DFT results

Within r²SCAN, silver zinc tin sulfide (#121) (temperature: 300) is found to have a κL,c(300 K) from DFT (r2SCAN) + phonon BTE of 0.77 W/mK.
Within HSE, F5ORbTiZn (#74) is found to have a V/N of 15.3 Å³/atom.
Within r²SCAN, GeSe2Sr (#14) is found to have a ΔHf of -1.28 eV/atom.
Within HSE, BiLa3S6 (#148) is found to have a computed min. direct gap of 3.22 eV.
Within r2SCAN+rVV10, ordered GeSe0.875S0.125 (#2) is found to have a rigidity modulus of 20 GPa and an elastic modulus of 50 GPa.
ordered BeGe0.5Si0.5N2 (#82) was studied in r²SCAN, where its density ρ equals 4.15 g/cm³, its E_hull (compound itself excluded from the hull) equals 7 meV/atom and its cohesive energy equals 5.49 eV/atom.
MgZn2P2 (P-3m1) was studied in r²SCAN, where its net magnetization equals 0.00 μ_B/atom.
Ge2La3Ni2 (#57) was studied in GGA-PBEsol, where its bulk elastic modulus equals 82 GPa.
Within r²SCAN, ordered PbZr0.5Ti0.5O3 (#107) is found to have a density ρ of 7.94 g/cm³, an E_hull (compound itself excluded from the hull) of 30 meV/atom and a cohesive energy of 5.90 eV/atom.
magnesium zirconate (#148) was studied in HSE, where its position of the strongest Raman peak (HSE06) equals 668 cm^-1, its HSE06-calculated scattering efficiency S of the strongest Raman band above 50 cm⁻¹ equals 71.7 10⁻⁹ per cm and steradian, its HSE06 differential Raman cross section per unit volume summed over all non-LO lines above 50 cm⁻¹ equals 220.6 10⁻⁹ per cm and steradian, its strongest-peak-to-total Raman area ratio A_peak/A_total (HSE06) equals 32 % and its highest zone-centre vibrational wavenumber from HSE06, excluding the LO shift equals 668 cm^-1.
B4BiO12Sc3 (#146) was studied in r²SCAN, where its V/N equals 11.0 Å³/atom.
Y3Si2 (P4/mbm) was studied in r²SCAN (remark: the magnetic order is undecided), where its maximum local moment m_max equals 0.12 μB, its μ_0M_s equals 0.07 T and its absolute spin polarisation at the Fermi level equals 16 %.
Within r²SCAN, Ti2Ta3Mo4 (I4/mmm) (remark: the magnetic order is undecided) is found to have a maximum local moment m_max of 0.32 μB, a μ_0M_s of 0.06 T, an absolute spin polarisation at the Fermi level of 7 % and an energy change from FM to the most stable non-FM ordering of 0.0 meV per magnetic atom.
anorpiment (diarsenic trisulfide) was studied in derived from AMSET without the carriers' screening of phonons (r2SCAN's bands fitted to HSE06's, with spin-orbit coupling), and from the phonons' Boltzmann equation (r2SCAN+rVV10), where its peak p-type ZT at 600 K with the lattice thermal conductivity scaled from 300 K equals 0.361.
CdLi3Tl2 (#123) was studied in r²SCAN, where its V/N equals 19.6 Å³/atom.
The (110) surface of SrAuGa (P213) was studied in r²SCAN, where its specific surface energy equals 0.85 J m-2.